Calculated properties

| Compound | Space group | Case | Functional | Remark | r2SCAN lattice thermal conductivity κ_lat in the b direction at room temperature from the Boltzmann transport equation with one element's mass altered [W m⁻¹ K⁻¹] | κ_ph ∥ c (300 K, phonon BTE, DFT-r2SCAN, modified mass for one element) [W m⁻¹ K⁻¹] | Direction-averaged κ_L (50 nm grains, 300 K, r²SCAN phonon BTE, one element's mass changed) [W m⁻¹ K⁻¹] |
|---|---|---|---|---|---|---|---|
| NpSc6O12 | R-3 | temperature: 300, grain: 50, mass of: Sc, mass: 164.9 | Boltzmann equation in r²SCAN, with Sc's mass set to 164.9 | without scattering by spins | 4.70 | 6.27 | 2.80 |